{"formula": "LaBiFe₂O₆", "sg": "R32", "xc": "GGA-PBE", "electronic density of states near the Fermi level (within about 0.2 eV) [states/eV per atom]": 0.523, "spin polarization near E_F [%]": -52.77, "largest single-site spin moment (m_max) [Bohr magnetons]": 2.807}
{"formula": "Hf3Zn", "sg": "Pmm2", "case": "on the lattice of Ti3Zn", "xc": "GGA-PBEsol", "electronic density of states near the Fermi level (within about 0.2 eV) [states/eV per atom]": 0.712, "mean carrier speed at the Fermi energy [10⁵ m/s]": 3.006}
{"formula": "Ni₇Si₄", "sg": "P6̄m2", "case": "+1% (0001) biaxial strain, out-of-plane dimension fixed", "xc": "DFT-LDA", "electronic density of states near the Fermi level (within about 0.4 eV) [states/eV per atom]": 0.478, "strain energy per atom [meV/atom]": 4.049, "mean in-plane stress (negative in compression) [GPa]": 5.675}
{"formula": "B₁₂PbSn", "sg": "P4/mmm", "xc": "PET-MAD-S 1.6 (machine-learned potential)", "c44 [GPa]": 45.43, "isotropic Poisson ratio (VRH)": 0.284, "speed of sound (longitudinal, polycrystalline) [km s⁻¹]": 7.142, "S-wave velocity of the polycrystalline material [km s⁻¹]": 3.925, "Debye temperature Θ_D from the average sound velocity [K]": 597.6}
{"formula": "GaAlAsSb", "sg": "R3m", "case": "on the lattice of GaAlPSb", "xc": "GW (G0W0@PBE)", "calculated E_g [eV]": 1.05}
{"formula": "Pb₅Zr₃Ti₂O₁₅", "sg": "R3m", "case": "ε_biax = +2.4% in the (0001) plane", "xc": "MACE-MPA-0 (machine-learned potential)", "strain energy per atom [meV/atom]": 12.86, "mean in-plane stress (negative in compression) [GPa]": 5.769}
{"formula": "CaTeO4", "sg": "P6222", "xc": "MACE-MPA-0 (machine-learned potential)", "bulk modulus [GPa]": 53}
{"formula": "ordered Si₀.₅Sn₀.₅", "sg": "R3m", "case": "ε_biax = -3% in the (0001) plane", "xc": "GGA-PBEsol", "remark": "doubtful: the gap is so narrow that the bands may be inverted", "CBM effective mass [m_0]": 0.22}
{"formula": "Ti₃VO₈", "sg": "C2/m", "xc": "LAK", "total magnetic moment per atom [Bohr magnetons per atom]": 0.08}
{"formula": "HfVSe₄", "sg": "Pc", "case": "ε_biax = +0.75% in the (001) plane", "xc": "DFT-LDA", "electronic density of states near the Fermi level (within about 0.4 eV) [states/eV per atom]": 0.452, "spin polarization near E_F [%]": 69.70, "largest single-site spin moment (m_max) [Bohr magnetons]": 1.390}
{"formula": "Zr₂N₂O", "sg": "C2/m", "xc": "GGA-PBEsol", "structural energy difference relative to the Pm form [meV/atom]": -28.83}
{"formula": "Ga2PSb", "sg": "P-4m2", "xc": "PBE+rVV10L", "remark": "doubtful: it includes the strain energy of another functional's geometry", "E_form [eV per atom]": -0.18}